H-covered GaN(0001)-2×2 with N adatoms, neutral As atom on N's site, 1.05 nm² cell; rev-vdW-DF2//r2SCAN+rVV10 (remark: r2SCAN+rVV10 missed its lab check); segregation energy from the sixth atomic layer to an adatom's place (negative if favourable): -3.06 eV; segregation energy from the sixth atomic layer to the second atomic layer (negative if favourable): -3.45 eV; segregation energy from the sixth atomic layer to the fourth atomic layer (negative if favourable): -0.30 eV
amorphous SiO2 surface with an OH density of 4.1 nm⁻², reaction OH* + AcOH → OAc* + H2O (AcOH = acetic acid), 1.45 nm² periodic slab, gas held at 10 Pa; transition-state theory on rev-vdW-DF2//r2SCAN+rVV10 (remark: this method missed its lab check on sticking probabilities; one patch of a glass that a learned potential made; the slab has a lower form); log10 of the net rate per site in s⁻¹, ignoring competing reactions (150 °C): -1.7; log10 of the net rate per site in s⁻¹, ignoring competing reactions (250 °C): -1.6; log10 of the net rate per site in s⁻¹, ignoring competing reactions (350 °C): -1.6; log10 of the net rate per site in s⁻¹, ignoring competing reactions (450 °C): -1.5
an intermediate of the gas-phase ligand exchange Ru(EtCp)(dmpd) + Al(CH3)3 → Ru(EtCp)(CH3) + Al(dmpd)(CH3)2, singlet, with both the old and the new bonds; dmpd: 2,4-dimethylpentadienyl; PW6B95-D3(BJ)//ωB97X-D3(BJ) (remark: not checked against measurements); enthalpy at 298 K relative to the separated reactants: -9.3 kJ/mol
conversion of adsorbed CCHCH2CHCCHCH2CO and adsorbed oxygen into adsorbed CCHCH2CHCCCH2CO and adsorbed OH on Ir(111); harmonic transition-state theory on RPBE//rev-vdW-DF2 (remark: the barrier may be too low, as DFT didn't follow the whole path); log10 of the forward rate constant in s⁻¹ (200 °C, per site at unit coverages): 1.9; log10 of the forward rate constant in s⁻¹ (300 °C, per site at unit coverages): 4.0; log10 of the forward rate constant in s⁻¹ (400 °C, per site at unit coverages): 5.5; log10 of the backward rate constant in s⁻¹ (300 °C, per site at unit coverages): 3.0
amorphous InGaZnO_x (In/Ga/Zn molar ratio 1/3/6), O atom (bonded to 1 In, 1 Ga and 2 Zn at 1.86 to 2.19 Å), quenched structure 4, no defects; DFT (r2SCAN) (remark: such values missed their lab check; a learned potential made the glass); quadrupole coupling C_Q of ¹⁷O: 3.56 MHz; field-gradient asymmetry η: 0.43
the gas-phase dissociative ionization e⁻ + ZnMe(Me-amd) → Zn(Me-amd) + CH3⁺ + 2 e⁻, Me-amd: N,N'-dimethylacetamidinato; B2GP-PLYP-D3(BJ)//ωB97X-D3(BJ) (remark: not checked against measurements); thermochemical threshold energy at 0 K: 12.86 eV
3C-silicon carbide, Gd_Si center, charge state -1, free-carrier scattering neglected; HSE06 (partly with r2SCAN force constants) + T-matrix and Boltzmann transport (remark: the same calculation in r2SCAN missed its lab check on dopants that give free carriers; the defect's scattering is probably a little low; from a small supercell, whose images affect the defect strongly); lattice thermal conductivity at 300 K (1e17 defects/cm³): 536 W/(m K); lattice thermal conductivity at 300 K (1e18 defects/cm³): 507 W/(m K); lattice thermal conductivity at 300 K (1e19 defects/cm³): 388 W/(m K); lattice thermal conductivity at 300 K (1e20 defects/cm³): 172 W/(m K)
Si DB backed by three N atoms near the interface of Si3N4 with the polar faces of GaN, 5.1 Å into the amorphous Si3N4 from interface 2, the N face, (000-1), of GaN against Si3N4, total charge 0, reaction: Si• + H2 → Si-H + H; r2SCAN+rVV10 (remark: one path at one site in one model; not checked against measurements); forward barrier: 0.39 eV; reverse barrier: 0.12 eV; reaction energy (final less initial state): 0.27 eV
F at an interstitial site in a-In2O3, site where it relaxes to a fluoride ion in the -1 charge state, d(F–In) = 2.17, 2.26, 2.55 Å, E_F = E_C, μ_F = ½E(F2); HISS (remark: a learned potential made the glass; not checked against measurements; one site in one model); formation energy (charge -1): -3.50 eV
HfO2/In-terminated InAs(001), model's 4 O atoms bonded to two Hf in the amorphous HfO2 in a stack; PBEsol on HSE06 geometries (remark: atoms' shifts narrowly missed their lab check; one small model of the interface); mean initial-state O 1s binding-energy shift (relative to the mean line inside the amorphous HfO2): -0.47 eV; lowest initial-state O 1s binding-energy shift (relative to the mean line inside the amorphous HfO2): -0.65 eV; highest initial-state O 1s binding-energy shift (relative to the mean line inside the amorphous HfO2): -0.32 eV
2H-tungsten diselenide, (Cl_Se–V_Se) defect complex, 2H polytype, at the measured lattice, charge -1, atom: Cl with 3 W at 2.43 to 2.45 Å, part of the defect; HSE06 ΔSCF on r2SCAN geometries (remark: such values missed their lab check, which had only other elements); core-level Cl 2p binding-energy shift (relative to Cl on Se's site at charge +1): -1.05 eV
bare (100) facet of NiO, reaction Ni(CH3COO)2* + 2 H* (on O) → Ni vacancy holding 2 H + Ni(CH3COO)2(g) at a top Ni atom (originally bonded to 5 O), 1.38 nm² supercell; HSE06-D3(BJ)//r2SCAN+rVV10 (remark: not checked against measurements; a structure isn't fully relaxed; another spin state is close in energy); desorption energy of the etch product: 3.28 eV
Pca2₁ Hf0.5Zr0.5O2 with 12.5% Gd on cation sites, compensated by vacancies on 3.12% of O sites, (001) epitaxial film, 0% biaxial strain, alloy modeled by one Hf14Zr14Gd4O62 SQS; r2SCAN+rVV10; effective coordination number of O: 3.3; mean bond length of O: 2.146 Å
niobium (Nb) (Im-3m, No. 229), unsupported Ø 1.97 nm nanowire with [111] axial orientation, made, 48-atom repeat unit; DFT (r2SCAN); density of states at the Fermi level: 1.20 states/(eV atom)
(21-30)-plane 180° domain wall of wz-Zn0.500Mg0.500O, IDB* domain wall, kink-to-kink distance 2½ cells, step carried by the kinks already present, one random site decoration over 216 sites; r2SCAN on r2SCAN+rVV10 geometries (remark: not checked against measurements); wall energy: 166 mJ/m²
loss of one H atom from adsorbed CH2CCCCH to the Mo(110) surface, leaving CHCCCCH* and H*; optB88-vdW//rev-vdW-DF2 (remark: the same calculation in rev-vdW-DF2 missed its lab check); activation barrier from the adsorbed reactant: 0.67 eV